First-principles data

Q: What does DFT (r2SCAN) give for a substitutional Ge impurity at the O site (Ge<sub>O</sub>) (3-fold site) in baddeleyite-type TiO<sub>2</sub> [No. 14] (with 12.5% germanium)?
A: The unit-cell edge length a is 5.214 angstrom, the lattice parameter b is 5.243 angstrom, the unit-cell parameter c is 5.343 angstrom, the ⟨d⟩ from the doped site to its 3 NNs is 2.175 angstrom and the relative change in volume per atom is 13.07 %.

Task: estimate the GAM result for the (010) surface of ScNbO4 [C2/c] (15.7 Å film) (remark: doubtful: the cells may differ in a second way, such as a distortion that only some of them made, so their differences needn't come from the stated change).
Answer: ionization potential 6.6 eV

Q: What does DFT (LDA) give for a neutral vacancy on the Na sublattice (V<sub>Na</sub>) in Na<sub>3</sub>PoF [No. 221] (40-atom supercell, elemental reference states)?
A: The defect formation enthalpy ΔH<sub>f</sub> is 2.1 eV.

Task: estimate the rev-vdW-DF2 result for a sheet of TiS2 [R3m] (2 layers) (remark: doubtful).
Answer: ionization potential 6.6 eV

Task: estimate the hybrid DFT (HSE06) result for Ta<sub>6</sub>V<sub>2</sub>Pd [No. 71].
Answer: V/N 17 Å3/atom

Task: estimate the HISS result for a sheet of Hf2SnSSe5 [Cm] (2 layers).
Answer: electron affinity χ 5.6 eV

Task: estimate the DFT (r2SCAN) result for a neutral Ru antisite on the La site (Ru<sub>La</sub>) (site 4 of 8) in La<sub>4</sub>RuGa<sub>2</sub> [No. 1] (28-atom supercell, elemental reference states) (remark: doubtful: it includes the strain energy of another functional's geometry).
Answer: defect formation enthalpy ΔH<sub>f</sub> 1.2 eV

Task: estimate the HISS result for the (11-20) surface of CaHgO2 [P63/mmc] (7.1 Å film).
Answer: calculated energy band gap 4.5 eV